Computed values

| formula | symmetry | system | theory | remark | result |
|---|---|---|---|---|---|
| Mo₂N(001) slab (β phase, Mo/N termination) with Mo(NH₃)Br₂ adsorbed | - | - | r2SCAN+rVV10//rev-vdW-DF2 | the same calculation in rev-vdW-DF2 missed its lab check; some starts fell apart, so it may be short-lived | reaction energy to form it from solid molybdenum and gaseous HBr, NH₃ and H₂ -4.56 eV |
| amorphous Si3N4 with 4.3 NH2 and 4.3 NH per nm² | - | reaction Hhfac → hfac* + H* (by O-H scission, opening one of the surface's Si-N bonds; Hhfac = hexafluoroacetylacetone (enol)), 1.16 nm² cell, gas at 10 Pa | transition-state theory on optB88-vdW//r2SCAN+rVV10 | r2SCAN+rVV10 missed its lab check on sticking probabilities; its edge-sharing tetrahedra may be unusually reactive; one patch of a glass that a learned potential made; the slab has a lower form; with estimated vibrations | lg(k/s⁻¹) for the reaction starting from the adsorbed state, 250 °C 11.1 |
| methylated amorphous SiO2 (a model of SiOCH), with 2.8 Si-CH3 and 1.4 OH per nm² | - | reaction PhPO3H2 → C6H6O3P* + H* (by O-H scission, opening one of the surface's Si-O bonds; PhPO3H2 = phenylphosphonic acid), 1.45 nm² cell | r2SCAN+rVV10 | one patch of a glass that a learned potential made; the slab may have a lower form | H–O separation at the saddle point for the bond that forms 1.00 angstrom; O–Si separation at the saddle point for the bond that forms 1.75 angstrom; d_TS(O–H) of the bond cleaved in the reaction 1.68 angstrom; d_TS(O–Si) of the bond cleaved in the reaction 2.20 angstrom; lower bound on ν_imag of the transition state 106 cm⁻¹ |
| Y single atom + V_S(top) + V_S(bottom), nearest pair, in free-standing 1T-SnS₂ monolayer | - | - | rev-vdW-DF2 on r2SCAN+rVV10 geometries | not checked against measurements; a trap on the path costs more to leave | activation energy for penetration of the sheet from the site where it lands 1.03 eV |
| gas-phase reaction LiBr → Li + Br | - | - | PBE0-D3(BJ) | not checked against measurements | BDE at 298 K 395.8 kJ/mol; ΔS_rxn at 298 K and 1 bar 90 J/(mol K) |
| amorphous ternary oxide containing indium and gallium in a mole ratio of 1 to 5 | - | In atom (bonded to 5 O; to 6 O without the defect; 2.35 Å from the defect) at an O vacancy (charge +2; the missing O was bonded to 2 In and 2 Ga; nearest metals Ga at 2.0 Å, In at 2.4 Å, In at 3.0 Å, Ga at 3.1 Å and In at 3.3 Å) | DFT-r2SCAN | such values missed their lab check, which had only other elements; a learned potential made the glass; includes a lasting rearrangement of the glass | ¹¹⁵In quadrupolar coupling constant C_Q 162 MHz; EFG asymmetry parameter η 0.87 |
| oxygen vacancy near the a-Al₂O₃/a-InGaZn₄O₇ interface | - | 5.1 Å into the amorphous Al2O3 from interface 2, total charge 0, reaction: the O vacancy + H2 → 2 H on its cations | RPBE | one path at one site in one model; not checked against measurements | formation energy of the final state from the neutral site and gas-phase H₂ -0.32 eV |
| a free-standing (100) film of 6 cation layers cut from polar orthorhombic (Pca21) Hf0.5Zr0.5O2 | - | polar axis c, Hf and Zr in alternate planes, 1×2 cell, bare | r2SCAN+rVV10 | not checked against measurements | cation Bader charge averaged over cation layer 1 (layer 1 at the positive polar face) 2.59 e; cation Bader charge averaged over cation layer 2 (layer 1 at the positive polar face) 2.66 e; cation Bader charge averaged over cation layer 3 (layer 1 at the positive polar face) 2.67 e; cation Bader charge averaged over cation layer 4 (layer 1 at the positive polar face) 2.67 e; cation Bader charge averaged over cation layer 5 (layer 1 at the positive polar face) 2.66 e; cation Bader charge averaged over cation layer 6 (layer 1 at the positive polar face) 2.59 e |
| a-InGaZnO₄ | - | O atom (neighbours Zn at 1.92 Å (which has 5 O), Zn at 2.00 Å (4 O), In at 2.09 Å (6 O), In at 2.51 Å (6 O); 2.52 Å from the defect) at interstitial H (charge 0; as H on metal; nearest metals Zn at 1.7 Å, In at 2.1 Å, In at 2.7 Å, In at 3.1 Å and Ga at 3.3 Å) | DFT-r2SCAN | a learned potential made the glass; the structure isn't a minimum in HSE06; this form is never the stable one in HSE06 | s-projected atomic spin population (PAW sphere) 0.004 electrons; p-electron spin moment of the atom within its PAW sphere 0.089 electrons |
| the gas-phase dissociative electron attachment e⁻ + Co(tmeda) → Co⁻ + tmeda | - | tmeda: tetramethylethylenediamine | B2GP-PLYP-D3(BJ)//ωB97X-D3(BJ) | not checked against measurements; a ground state's spin is unsure; an electronic state is unsure | thermochemical threshold E_th(0 K) -0.22 eV |
| dissociation of adsorbed IrI₃ into adsorbed IrI₂ and I on the Al/Ir-terminated IrAl(110) surface | - | - | rev-vdW-DF2 | this method puts whole depositions too far uphill | ΔE_r (each adsorbed species calculated separately) -0.39 eV |
| 3C-carborundum | F4̄3m, cubic | Naᵢ center | DD-RSH-CAM + a hydrogenic model with r2SCAN's band mass | a lower state may be missing; this method missed its lab check | (+1/0) donor level above the valence band 2.40 eV; (+1/0) donor level below the conduction band 0.04 eV |
| one Pd atom on a perfect GaS monolayer without a substrate | - | adatom at its binding site | r2SCAN+rVV10 | this method missed its lab check | magnitude of z relative to the sheet midplane 3.49 angstrom |
| the aqueous conversion of [RuO(HO2)2(O2)(H2O)] (trigonal bipyramidal, triplet, ligand bound by 3 O, protonated at O ×2) to [RuO(HO2)2(O2)(H2O)2] (octahedral, triplet, ligand bound by 3 O, protonated at O ×2) | - | balanced by liquid water; ligand, in any protonation state: peroxide | ωB97M-V/SMD//B3LYP-D4 with no outer waters | not checked against measurements; a ligand is largely a radical, so the oxidation state is only formal | standard Gibbs free energy change at 25 °C 8.6 kJ/mol |
| In-Ga-Zn oxide (amorphous, 1:4:1 metal atomic ratio) | - | Ga atom (bonded to 4 O; 2.82 Å from the defect) at interstitial H (charge +1; as a hydroxyl; nearest metals In at 2.4 Å, Ga at 2.5 Å, Ga at 2.6 Å, Ga at 2.8 Å and Ga at 3.0 Å) | DFT-r2SCAN | not checked against measurements; a learned potential made the glass; without the cell's charged background, about 0.2 eV higher per unit of positive charge; with the core hole its sign may differ | Ga 1s binding energy shift without final-state effects, relative to the Ga average in the defect-free film -0.29 eV; ΔE_B(Ga 1s, initial state) with respect to the same site in the defect-free cell 0.10 eV |
| [Si(C₆H₅O₃)(OH)₄]⁻(aq) | - | trigonal bipyramidal, singlet, ligand bound by 1 phenolic O; ligand, in any protonation state: maltolate | B3LYP-D4/C-PCM with no outer waters | - | O–H bond length for the most positively charged H 0.967 angstrom; vibrational ZPE 421.3 kJ/mol; coordination number of the Si center 5 |
| splitting of chemisorbed SiI₂CH₃ into adsorbed SiICH₃ and an iodine adatom on Si-terminated C54-type TiSi₂(111) | - | - | harmonic transition-state theory on optB88-vdW//rev-vdW-DF2 | the same calculation in rev-vdW-DF2 missed its lab check on barriers | decadic logarithm of the forward rate coefficient in s⁻¹ at 200 °C 11.9; decadic logarithm of the forward rate coefficient in s⁻¹ at 300 °C 12.1; decadic logarithm of the forward rate coefficient in s⁻¹ at 400 °C 12.2; log10 of the backward rate constant in site⁻¹ s⁻¹ at 300 °C and unit coverages 10.5 |
| gaseous AlMe2(nPr)⁻ | - | doublet, anion of: dimethyl(propyl)aluminium | ωB97X-D3(BJ) | the ion is at best metastable | zero-point energy 4.425 eV |
| gaseous PdO | - | name: palladium monoxide | ωB97X-D3(BJ) | - | Pd Hirshfeld charge 0.41 e; O Hirshfeld charge -0.41 e; Hirshfeld atomic spin population of palladium 0.92; Hirshfeld atomic spin population of oxygen 1.08 |
| In-Ga-Zn oxide (amorphous, 10:1:1 metal atomic ratio) | - | O atom (bonded to 3 In; to 3 In and 1 Ga without the defect; 2.55 Å from the defect) at an O vacancy (charge +2; the missing O was bonded to 2 In and 1 Ga; nearest metals In at 2.0 Å, In at 2.2 Å, Ga at 2.3 Å, In at 3.6 Å and Zn at 3.8 Å) | LAK on r2SCAN geometries | such values missed their lab check; a learned potential made the glass; includes a lasting rearrangement of the glass | ¹⁷O quadrupolar coupling constant C_Q -3.92 MHz |
| elemental silicon (Si) | - | Yᵢ center, μ_tot(q = +3) = 0 μB, μ_tot(q = +2) = 1 μB | DFT-HSE06 | - | ΔQ in the one-dimensional configuration coordinate diagram (+3/+2) 0.79 amu^½ Å; max. atomic displacement, +3/+2 0.04 angstrom |
| hydroxyl-terminated alpha-Al₂O₃(11̄02) with 4.1 terminal and 4.1 bridging OH groups per square nanometer | - | Hf atom (in Cl3Hf; bonded to 3 Cl, and to 3 O of the surface) of the adsorbed product of the step O-H* + HfCl4 → O-HfCl3* + HCl, surface coverage 0.82 nm⁻² | r2SCAN ΔSCF on r2SCAN+rVV10 geometries | not checked against measurements; the product may have lower forms; less sure for a transition metal in a compound | hafnium 4f7/2 core-electron binding energy shift (ΔCEBE) from Hf bonded to 4 Cl in gaseous HfCl₄ -1.72 eV; Hf 4f7/2 XPS shift due to initial-state effects, relative to Hf with 4 bonded Cl neighbors in HfCl₄ vapor -0.77 eV; core-hole screening part of the Hf 4f7/2 CLS relative to Hf coordinated to 4 Cl in an isolated HfCl₄ molecule -0.95 eV |
| Si₄₄O₆₆ model of amorphous SiOₓ with x = 1.5 | - | reaction Si-Si + NH3 → Si-NH2 + H-Si of one molecule with one Si-Si bond, lowest among the bonds of this kind examined | rev-vdW-DF2 on r2SCAN+rVV10 geometries | the same calculation in r2SCAN+rVV10 missed its lab check on reaction energies; the glass is a bond-switching model | reaction energy relative to the gas-phase molecule and the pristine glass (negative = exothermic) -1.47 eV |
| amorphous In-Ga-Zn oxide (In:Ga:Zn = 1:2:1) | - | defect-free, quenched sample 1 | r2SCAN ΔSCF | such values missed their lab check; a learned potential made the glass | Δ[E_B(O 1s) − E_B(In 3d)] (mean binding energies, relative to crystalline In₂O₃) 0.20 eV; shift in the mean binding-energy separation (O 1s minus Ga 2p) with respect to crystalline β-Ga₂O₃ -0.20 eV; Δ[E_B(O 1s) − E_B(Zn 2p)] (mean binding energies, relative to crystalline ZnO) -0.23 eV |
| isolated Cu adatom on Co(0001) whose top layer contains Sb at a fraction of 1/4 | - | - | r2SCAN+rVV10 | this method missed its lab check on metal adatoms; the added element's arrangement is assumed | E_ads (vs. isolated atom, negative = bound) -2.991 eV |
| nickel monosilicide (NiSi) | Pnma, orthorhombic | Li_Si center | DFT-r2SCAN | not checked against measurements | dissolution energy of Li with elemental bulk Li and Si as reference states 0.41 eV |
| antipolar orthorhombic (Pbca) Hf0.5Zr0.5O2 with Ca on 3.12% of the cation sites and compensating vacancies on 1.56% of the O sites | - | clamped to the polar phase's (111) plane at 0% biaxial strain, in its own lowest orientation, one quasi-random Zr16Hf15CaO63 cell | HSE06 on r2SCAN+rVV10 geometries | not checked against measurements | energy difference from the polar Pca2_1 film, E − E_film(Pca2_1) -8.7 meV per formula unit |
| bare amorphous HfO₂ substrate | - | MoCl5 adsorbed on a full inhibitor layer of (dimethylamino)trimethylsilane (bound by SiMe3(NMe2) → SiC3H9* + C2H6N*; 0.8 per nm²), lateral cell area: 1.19 nm² | r2SCAN+rVV10 | one patch of a glass that a learned potential made | nearest-neighbor distance from the molecule's Cl to surface Hf 2.51 angstrom; nearest-neighbor distance from the molecule's Mo to surface O 1.76 angstrom; height of the precursor Mo atom above the topmost heavy atom of the undisturbed layer -1.3 angstrom; net Bader charge of the adsorbed molecule -0.50 e |
| gaseous ZnCl2 | - | name: zinc dichloride | PBE0-D3(BJ)//ωB97X-D3(BJ) | not checked against measurements | adiabatic IE 11.44 eV; vertical electron affinity (VEA) 0.31 eV; electron affinity (adiabatic) 1.14 eV; VDE of the anion 2.38 eV |
| wurtzite beryllium monoxide | - | Be vacancy, defect charge -2, conc. 1E20 cm-3, w/o free-carrier scattering, directional avg. | HSE06 (partly with r2SCAN force constants) + T-matrix and Boltzmann transport | the same calculation in r2SCAN missed its lab check on dopants that give free carriers; the defect's scattering is probably a little low; a lower structure may have been missed; this charge state may not be the stable one | lattice thermal conductivity κ_L at 300 K for a boundary mean free path of 20 nm 43.4 W m-1 K-1; lattice thermal conductivity κ_L at 300 K for a boundary mean free path of 100 nm 92.2 W m-1 K-1; lattice thermal conductivity κ_L at 300 K for a boundary mean free path of 1000 nm 150 W m-1 K-1 |
| Cu2O(100) with 5.6 bridging OH per nm² (a model of copper's native oxide) | - | (cyclopentadienyl)trimethoxohafnium adsorbed, 1.43 nm² cell, gas at 10 Pa | transition-state theory on HSE06-D3(BJ)//r2SCAN+rVV10 | not checked against measurements | log10 θ_eq of the intact molecule at 250 °C, neglecting reactions -5.7 |
| reaction Ru(cymene)(chd)(g) + 21 CH3OH(g) → Ru(s) + 21 HCHO(g) + 16 CH4(g) | - | chd: 1,3-cyclohexadiene, cymene: p-cymene | ωB97M-V with measured sublimation enthalpies | this method missed its lab check | ΔH(298 K) of reaction 6.28 eV |